{"formula": "InCa3GeI5", "sg": "P3m1", "xc": "optB86b-vdW", "density ρ [g/cm³]": 4.23, "formation energy with respect to competing phases [meV atom⁻¹]": 68}
{"formula": "BiSr2I", "sg": "R-3m", "xc": "r²SCAN", "density ρ [g/cm³]": 5.13}
{"formula": "Co3La4O10", "sg": "Fmm2", "xc": "r2SCAN+U", "density ρ [g/cm³]": 7.13, "formation energy with respect to competing phases [meV atom⁻¹]": 23}
{"formula": "IrTeCl", "sg": "P-3m1", "xc": "r2SCAN+rVV10", "density ρ [g/cm³]": 8.34, "formation energy with respect to competing phases [meV atom⁻¹]": 64, "E_coh per atom [eV/atom]": 4.25}
{"formula": "RbCu4S3", "sg": "P4/mmm", "xc": "r²SCAN", "density ρ [g/cm³]": 5.04, "formation energy with respect to competing phases [meV atom⁻¹]": 6, "E_coh per atom [eV/atom]": 3.67, "electronic DOS g(EF) [per eV per atom]": 0.47, "experimental value": "density 4.975 g/cm³ (tetragonal, X-ray density)"}
{"formula": "CaRbSb", "sg": "P4/nmm", "xc": "PBE", "density ρ [g/cm³]": 3.28, "E_coh per atom [eV/atom]": 2.61}
{"formula": "LuCa2LiO4", "sg": "Fmm2", "xc": "r²SCAN", "density ρ [g/cm³]": 5.27, "formation energy with respect to competing phases [meV atom⁻¹]": 36, "E_coh per atom [eV/atom]": 5.84}
{"formula": "MnBeCl4", "sg": "I-42m", "xc": "r2SCAN+U", "density ρ [g/cm³]": 2.11}
{"formula": "vacancy-ordered double perovskite cesium hexaiodotitanate", "xc": "r2SCAN+rVV10", "density ρ [g/cm³]": 4.79, "formation energy with respect to competing phases [meV atom⁻¹]": -64, "E_coh per atom [eV/atom]": 3.02}
{"formula": "KCr2O4", "sg": "P21/m", "xc": "r2SCAN+U", "density ρ [g/cm³]": 3.70, "formation energy with respect to competing phases [meV atom⁻¹]": 39, "electronic DOS g(EF) [per eV per atom]": 0.43}
{"formula": "Pd4Eu2LaAs4", "sg": "Pmmm", "xc": "r²SCAN", "density ρ [g/cm³]": 8.41, "formation energy with respect to competing phases [meV atom⁻¹]": 13, "E_coh per atom [eV/atom]": 4.38, "electronic DOS g(EF) [per eV per atom]": 0.44}
{"formula": "Ba2MnAs2", "sg": "Ibam", "xc": "PBE", "density ρ [g/cm³]": 5.18, "formation energy with respect to competing phases [meV atom⁻¹]": 9, "E_coh per atom [eV/atom]": 3.61}